HSE06+SOC run on Cu2O (Pn-3m), holes finished: 600 K Seebeck coefficient when doped to 1e+18 carriers per cubic centimeter = 681 μV/K, 600 K Seebeck coefficient when doped to 1e+19 carriers per cubic centimeter = 485 μV/K, 600 K Seebeck coefficient when doped to 1e+20 carriers per cubic centimeter = 305 μV/K, 600 K Seebeck coefficient when doped to 1e+21 carriers per cubic centimeter = 178 μV/K
r2SCAN meta-GGA run on LiAlSi2O6·H2O (P1) (remark: signs depend on the cell's orientation) finished: SHG coefficient d11 = -0.41 pm/V, SHG coefficient d13 = 0.12 pm/V, SHG coefficient d32 = -0.10 pm/V, SHG coefficient d33 = 0.08 pm/V, SHG coefficient d22 = -0.07 pm/V, SHG coefficient d16 = 0.06 pm/V